Computed values

compound	symmetry	case	method	result
Mg6InAl	P4/mmm	neutral In vacancy, 32-atom cell	hybrid DFT (HSE06)	density of states N(E) averaged over approximately EF ± 0.4 eV 0.342 states/eV per atom
delta-molybdenum mononitride	P6₃mc, hexagonal	substitutional chromium on the molybdenum site (site 1 of 2), 1 in 16	DFT (PBEsol)	density of states N(E) averaged over approximately EF ± 0.4 eV 0.426 states/eV per atom
cubic Al₁₂W	Im-3, cubic	substitutional cadmium on the aluminum site, 1 in 24	DFT (PBEsol)	density of states N(E) averaged over approximately EF ± 0.4 eV 0.384 states/eV per atom
trigonal Al₃CuY₃Si₂	P31m, trigonal	-	DFT (PBEsol)	density of states N(E) averaged over approximately EF ± 0.4 eV 0.423 states/eV per atom
SrNiSn2Ge	I4mm	neutral Ge vacancy, 25-atom cell	DFT (PBEsol)	density of states N(E) averaged over approximately EF ± 0.4 eV 0.387 states/eV per atom
Mg5Rh6Bi	C2/m	neutral Mg vacancy (site 2 of 3), 36-atom cell	r2SCAN+D3(BJ)	density of states N(E) averaged over approximately EF ± 0.4 eV 0.429 states/eV per atom
Ca3Pt3NiPd2Ge6	F222	-	hybrid DFT (HSE06)	density of states N(E) averaged over approximately EF ± 0.4 eV 0.401 states/eV per atom
ZrCr6Ge6	P6/mmm	neutral Ge vacancy (site 1 of 3), 39-atom cell	hybrid DFT (HSE06)	density of states N(E) averaged over approximately EF ± 0.4 eV 0.437 states/eV per atom
PdV2S2Se4	C2/m	neutral Pd-on-S antisite, 27-atom cell	rVV10	density of states N(E) averaged over approximately EF ± 0.4 eV 0.383 states/eV per atom
monoclinic AgAu₂Pd₆	C2/m, monoclinic	neutral vacant silver site, 36-atom cell	DFT (r2SCAN)	density of states N(E) averaged over approximately EF ± 0.4 eV 1.226 states/eV per atom
Ag2CuAl4	Imm2	neutral Al vacancy (next to 5 Ag, 3 Al and 4 Cu), 35-atom cell	rev-vdW-DF2	density of states N(E) averaged over approximately EF ± 0.4 eV 0.333 states/eV per atom
tetragonal Ag₃RhSc₂Mg₂	I4/mmm, tetragonal	-	DFT-LDA	density of states N(E) averaged over approximately EF ± 0.4 eV 0.577 states/eV per atom; alloy formation enthalpy from the P4/mmm parent compounds Sc₄RhAg₃ and Mg₄RhAg₃ -20.83 meV atom⁻¹
SnSi3C2Ge2	Pm	-	DFT (r2SCAN)	density of states N(E) averaged over approximately EF ± 0.4 eV 0.063 states/eV per atom
La2AuGa7	P-4m2	-	HSEsol	density of states N(E) averaged over approximately EF ± 0.4 eV 0.226 states/eV per atom
Lu4CS3	Cmmm	-	TM	density of states N(E) averaged over approximately EF ± 0.4 eV 0.260 states/eV per atom
tetragonal NiSc₅Mg₄	P4/mmm, tetragonal	substitutional cadmium on the magnesium site (site 1 of 2), 25% Cd	WC	density of states N(E) averaged over approximately EF ± 0.4 eV 1.003 states/eV per atom